Computed values

According to r²SCAN+rVV10, La$_{2}$TeI$_{2}$ [P$\bar{3}$m1, no. 164] has a difference between the highest and the lowest plasma frequency of 2.87 eV.

At the r²SCAN+rVV10 level, NdYSbTe$_{3}$ [Pmm2, no. 25] shows a difference between the highest and the lowest plasma frequency of 5.44 eV.

According to r²SCAN+rVV10, Sr$_{2}$NbO$_{4}$ [I4/mmm, no. 139] has a difference between the highest and the lowest plasma frequency of 3.37 eV.

According to derived from a sum over the Fermi surface (r²SCAN on LDA's structure, without spin-orbit coupling), Sr$_{2}$Ni$_{5}$Ge$_{3}$ [R$\bar{3}$m, no. 166] has a difference between the highest and the lowest plasma frequency of 5.49 eV.

At the r²SCAN+rVV10 level, Zr$_{2}$PCl$_{2}$ [R$\bar{3}$m, no. 166] shows a difference between the highest and the lowest plasma frequency of 1.96 eV.

According to r²SCAN+rVV10, Sc$_{2}$NbC$_{2}$ [P3m1, no. 156] has a difference between the highest and the lowest plasma frequency of 2.99 eV.

At the r²SCAN+rVV10 level, Hf2BCl2 [R-3m] shows a difference between the highest and the lowest plasma frequency of 3.10 eV.

At the derived from a sum over the Fermi surface (r²SCAN on LDA's structure, without spin-orbit coupling) level, LuTa$_{3}$C$_{3}$N [P4/nmm, no. 129] shows a difference between the highest and the lowest plasma frequency of 3.23 eV.

According to r²SCAN+rVV10, Ca3Pd2H7 [I4/mmm] has a difference between the highest and the lowest plasma frequency of 4.75 eV.

According to r²SCAN+rVV10, KPd3Bi2Te2 [P-3m1] has a difference between the highest and the lowest plasma frequency of 2.98 eV.

At the r²SCAN+rVV10 level, PtCu$_{2}$Au$_{7}$AlO$_{2}$ [P3m1, no. 156] shows a difference between the highest and the lowest plasma frequency of 6.67 eV.

According to r²SCAN+rVV10, Cs$_{3}$In$_{4}$Bi$_{4}$ [I4/mmm, no. 139] has a difference between the highest and the lowest plasma frequency of 3.84 eV.

According to r²SCAN+rVV10, Nb4C2PF2 [R3m] has a difference between the highest and the lowest plasma frequency of 5.25 eV.